First-principles data

| compound | space group | system | theory | remark | result |
|---|---|---|---|---|---|
| copper | Fm-3m | interstitial-interstitial N–O complex, pair at 4.34 Å in a cell of 108 lattice sites, no bridging host atoms, 6 Cu in the first shell of N, 6 in that of O | r²SCAN | not checked against measurements; may not be converged with the k-mesh | binding energy (positive if they attract) 0.011 eV |
| one Bi atom on free-standing graphene with a hexavacancy (one ring removed) | - | - | r2SCAN+rVV10 | this method missed its lab check | binding energy (at its deepest site, against the free atom, positive if bound) 5.35 eV; energy relative to bulk Bi (at its deepest site) -2.80 eV; energy relative to an adatom on the pristine sheet (at its deepest site) -5.17 eV |
| one Ru atom on free-standing graphene with a four-atom hole (one C and its three neighbours) whose 6 rim atoms each carry one H | - | - | r2SCAN+rVV10 | this method missed its lab check; a lower state that displaces an atom of the sheet isn't counted | binding energy (at its deepest site, against the free atom, positive if bound) 2.76 eV; energy relative to bulk Ru (at its deepest site) 3.91 eV; energy relative to an adatom on the pristine sheet (at its deepest site) -1.32 eV |
| one Pt atom on free-standing monolayer 1H-MoS2 with two neighbouring empty S columns | - | - | rev-vdW-DF2 on r2SCAN+rVV10 geometries | the same calculation in r2SCAN+rVV10 missed its lab check | binding energy (at its deepest site, against the free atom, positive if bound) 5.55 eV; energy relative to the free atom (at the transition state for passing through) -4.04 eV; energy relative to an adatom on the pristine sheet (at its deepest site) -2.47 eV; energy relative to an adatom on the pristine sheet (at the transition state for passing through) -0.96 eV |
| one K atom on free-standing graphene with a single C vacancy whose 3 rim atoms are replaced by N | - | - | r2SCAN+rVV10 | this method missed its lab check | binding energy (at its deepest site, against the free atom, positive if bound) 3.49 eV; energy relative to the free atom (at the transition state for passing through) 4.74 eV; energy relative to bulk K (at its deepest site) -2.57 eV; energy relative to bulk K (at the transition state for passing through) 5.66 eV; energy relative to an adatom on the pristine sheet (at its deepest site) -2.03 eV; energy relative to an adatom on the pristine sheet (at the transition state for passing through) 6.20 eV |
| one Rh atom on free-standing pristine monolayer MoS2 in the 1H phase, under 2% biaxial tension | - | - | HSE06+rVV10 on r2SCAN+rVV10 geometries | the same calculation in r2SCAN+rVV10 missed its lab check | binding energy (at its deepest site, against the free atom, positive if bound) 2.75 eV; energy relative to the free atom (at the transition state for passing through) -0.07 eV |
| one V atom on free-standing 1H-MoS2 single layer with one column of S (upper and lower) substituted by O | - | - | r2SCAN+rVV10 | this method missed its lab check; a lower state that displaces an atom of the sheet isn't counted | binding energy (at its deepest site, against the free atom, positive if bound) 2.67 eV; energy relative to bulk V (at its deepest site) 2.24 eV; energy relative to an adatom on the pristine sheet (at its deepest site) -0.23 eV |
| one Li atom on free-standing monolayer 1H-MoS2 with two neighbouring empty S columns | - | - | r2SCAN+rVV10 | this method missed its lab check | binding energy (at its deepest site, against the free atom, positive if bound) 3.01 eV; energy relative to the free atom (at the transition state for passing through) -0.55 eV; energy relative to bulk Li (at its deepest site) -1.39 eV; energy relative to bulk Li (at the transition state for passing through) 1.07 eV; energy relative to an adatom on the pristine sheet (at its deepest site) -1.11 eV; energy relative to an adatom on the pristine sheet (at the transition state for passing through) 1.36 eV |
| single Zr atom on suspended single-layer 1T-SnS2 with one V_S in the top face | - | - | r2SCAN+rVV10 | this method missed its lab check; a lower state that displaces an atom of the sheet isn't counted | binding energy (at its deepest site, against the free atom, positive if bound) 8.92 eV; energy relative to bulk Zr (at its deepest site) -2.97 eV; energy relative to an adatom on the pristine sheet (at its deepest site) -2.80 eV |
| isolated Bi atom on a suspended pristine GaSe monolayer | - | - | HSE06+rVV10 on r2SCAN+rVV10 geometries | the same calculation in r2SCAN+rVV10 missed its lab check | binding energy (at its deepest site, against the free atom, positive if bound) 0.28 eV; energy relative to the free atom (at the transition state for passing through) 1.94 eV |
| one Zn adatom on free-standing monolayer 1H-MoS2 with a 21.8° pentagon-heptagon tilt boundary containing Mo-Mo bonds | - | - | r2SCAN+rVV10 | this method missed its lab check | binding energy (at its deepest site, against the free atom, positive if bound) 1.61 eV; energy relative to the free atom (at the transition state for passing through) -0.76 eV; energy relative to bulk Zn (at its deepest site) 0.07 eV; energy relative to bulk Zn (at the transition state for passing through) 0.92 eV; energy relative to an adatom on the pristine sheet (at its deepest site) -1.42 eV; energy relative to an adatom on the pristine sheet (at the transition state for passing through) -0.57 eV |
| one ruthenium atom on an unsupported 1H-WSe2 monolayer with two neighbouring selenium vacancies on the upper side | - | - | r2SCAN+rVV10 | this method missed its lab check | binding energy (at its deepest site, against the free atom, positive if bound) 5.27 eV; energy relative to the free atom (at the transition state for passing through) -1.34 eV; energy relative to bulk Ru (at its deepest site) 1.40 eV; energy relative to bulk Ru (at the transition state for passing through) 5.33 eV; energy relative to an adatom on the pristine sheet (at its deepest site) -3.09 eV; energy relative to an adatom on the pristine sheet (at the transition state for passing through) 0.84 eV |
| aluminium | Fm-3m | interstitial H paired with Mn substituting for Al, 108-site supercell, pair separation 1.73 Å, 3 common host neighbors, H coordinated by 3 Al | PBEsol on rescaled r2SCAN geometries | not checked against measurements; takes r2SCAN's k-mesh correction, which is too large for this functional; the functionals find different magnetic states | binding energy (positive if they attract) 0.142 eV |
| iridium | Fm-3m | Ti-O complex (substitutional Ti and off-center substitutional O on two Ir sites), 1.87 Å pair in a 108-site cell, parent sites 2.72 Å apart, 2 host atoms common to both first shells, O–Ir coordination number 2 | PBEsol on rescaled r2SCAN geometries | the same calculation in r2SCAN missed its lab check on indium's pairs in Cu and Ag; may include binding to the vacancy beside O; the interaction reaches far, so further shells and periodic images may matter | binding energy (positive if they attract) 0.794 eV |
| one Pb atom on a free-standing pristine NbS2 monolayer with the trigonal prismatic 1H structure | - | - | r2SCAN+rVV10 on rev-vdW-DF2 geometries | this method missed its lab check; noisy, as this method makes the sheet falsely magnetic | binding energy (at its deepest site, against the free atom, positive if bound) 3.70 eV; energy relative to the free atom (at the transition state for passing through) 2.45 eV |
| one Sb atom on a free-standing trigonal-prismatic (1H) NbS2 monolayer lacking one S atom in the upper face and the S atom directly beneath it | - | - | rev-vdW-DF2 | the same calculation in r2SCAN+rVV10 missed its lab check | binding energy (at its deepest site, against the free atom, positive if bound) 3.35 eV; energy relative to the free atom (at the transition state for passing through) -2.10 eV; energy relative to bulk Sb (at its deepest site) -0.42 eV; energy relative to bulk Sb (at the transition state for passing through) 0.83 eV; energy relative to an adatom on the pristine sheet (at its deepest site) -0.40 eV; energy relative to an adatom on the pristine sheet (at the transition state for passing through) 0.85 eV |
| CuAl2 | I4/mcm | Mo-O pair (Mo on Al's site and interstitial O), θ phase structure, 96-site supercell, 3.68 Å apart, sharing 1 host neighbour, O beside 4 Al | r²SCAN | not checked against measurements; the interaction reaches far, so further shells and periodic images may matter | binding energy (positive if they attract) 0.259 eV |
| Cs single atom on suspended monolayer h-BN containing a four-atom vacancy cluster (N + 3 nearest neighbours) | - | - | HSE06+rVV10 on r2SCAN+rVV10 geometries | the same calculation in r2SCAN+rVV10 missed its lab check | binding energy (at its deepest site, against the free atom, positive if bound) 3.96 eV; energy relative to the free atom (at the transition state for passing through) -2.93 eV; energy relative to an adatom on the pristine sheet (at its deepest site) -3.68 eV; energy relative to an adatom on the pristine sheet (at the transition state for passing through) -2.65 eV |
| one Ag atom on free-standing monolayer 1H-WSe2 with a vacancy of one W and all its six Se neighbours | - | - | r2SCAN+rVV10 | this method missed its lab check; the empty opening is metastable | binding energy (at its deepest site, against the free atom, positive if bound) 4.44 eV; energy relative to bulk Ag (at its deepest site) -1.27 eV; energy relative to an adatom on the pristine sheet (at its deepest site) -3.73 eV |
| one Cr atom on a free-standing trigonal-prismatic (1H) NbS2 monolayer lacking one S atom in the upper face and the S atom directly beneath it | - | - | RPBE on rev-vdW-DF2 geometries | the same calculation in r2SCAN+rVV10 missed its lab check; a lower state that displaces an atom of the sheet isn't counted | binding energy (at its deepest site, against the free atom, positive if bound) 2.75 eV; energy relative to an adatom on the pristine sheet (at its deepest site) 0.52 eV |
| one Sb atom on free-standing monolayer 1H-TaS2 with two S vacancies, one in each face and as close as they can be | - | - | RPBE on rev-vdW-DF2 geometries | the same calculation in r2SCAN+rVV10 missed its lab check | binding energy (at its deepest site, against the free atom, positive if bound) 2.35 eV; energy relative to the free atom (at the transition state for passing through) -0.97 eV; energy relative to an adatom on the pristine sheet (at its deepest site) -0.78 eV; energy relative to an adatom on the pristine sheet (at the transition state for passing through) 0.60 eV |
| one K atom on free-standing monolayer h-BN with a four-atom hole (one B and its three neighbours) | - | - | rev-vdW-DF2 on r2SCAN+rVV10 geometries | the same calculation in r2SCAN+rVV10 missed its lab check | binding energy (at its deepest site, against the free atom, positive if bound) 0.72 eV; energy relative to the free atom (at the transition state for passing through) 1.93 eV; energy relative to an adatom on the pristine sheet (at its deepest site) -0.50 eV; energy relative to an adatom on the pristine sheet (at the transition state for passing through) 2.15 eV |
| one Pd atom on a free-standing trigonal-prismatic (1H) MoTe2 monolayer lacking one Te atom in the upper face and the Te atom directly beneath it | - | - | rev-vdW-DF2 on r2SCAN+rVV10 geometries | the same calculation in r2SCAN+rVV10 missed its lab check | binding energy (at its deepest site, against the free atom, positive if bound) 3.96 eV; energy relative to the free atom (at the transition state for passing through) -2.68 eV; energy relative to an adatom on the pristine sheet (at its deepest site) -1.43 eV; energy relative to an adatom on the pristine sheet (at the transition state for passing through) -0.15 eV |
| Ta | Im-3m | H-N pair (interstitial H and interstitial N), 108-site supercell, 4.08 Å apart, sharing 1 host neighbour, H beside 4 Ta, N beside 6 Ta | PBEsol on rescaled r2SCAN geometries | not checked against measurements | binding energy (positive if they attract) 0.064 eV |